First-principles data

According to r²SCAN+rVV10, BNi$_{6}$Zn$_{2}$ (Fm-3m) has an enthalpy of formation of -0.20 eV/atom.

At the r2SCAN level, GaPt$_{3}$Y$_{4}$ (Pmm2) shows an enthalpy of formation of -1.19 eV/atom.

At the r2SCAN level, GaOF (P41212) shows an enthalpy of formation of -2.44 eV/atom.

According to r2SCAN, Ca$_{6}$HfO$_{8}$ (Fm-3m) has an enthalpy of formation of -3.37 eV/atom.

At the r²SCAN+rVV10 level, BaCu2S2 (I4/mmm) shows an enthalpy of formation of -1.14 eV/atom.

At the r2SCAN level, Co$_{5}$Sc$_{6}$ (I4/mmm) shows an enthalpy of formation of -0.28 eV/atom.

At the r2SCAN level, Au$_{2}$O$_{3}$ (Fdd2) shows an enthalpy of formation of -0.14 eV/atom. In the lab, it shows a formation enthalpy of -13 kJ/mol.

At the r2SCAN level, Mg$_{3}$Ni$_{2}$Si$_{2}$ (Immm) shows an enthalpy of formation of -0.16 eV/atom.

According to r²SCAN+rVV10, AlS$_{3}$Y (Ama2) has an enthalpy of formation of -1.79 eV/atom.

At the r2SCAN level, Au$_{2}$Pd$_{8}$Tl (C2/m) shows an enthalpy of formation of -0.14 eV/atom.

At the r²SCAN+rVV10 level, C$_{2}$Pr$_{2}$S (C2/c) shows an enthalpy of formation of -1.14 eV/atom.

According to r2SCAN, Heusler AlCrFe$_{2}$ has an enthalpy of formation of 0.00 eV/atom.

At the r²SCAN+U+rVV10 level, CaMoO3 (Pnma) shows an enthalpy of formation of -2.65 eV/atom. When it is measured, the formation enthalpy is -299.4 kcal/mol, or -2.597 eV/atom (298 K).

At the HSE06 level, α-NaVO3 (C2/c) shows an enthalpy of formation of -2.38 eV/atom. As measured, it has a formation enthalpy of -1147.7 kJ/mol, or -2.379 eV/atom (298 K).

At the r²SCAN+U level, CeO$_{8}$PbV$_{2}$ (I-4m2) shows an enthalpy of formation of -2.58 eV/atom.

According to r2SCAN, Ti2SiN (P63/mmc) has an enthalpy of formation of -1.31 eV/atom.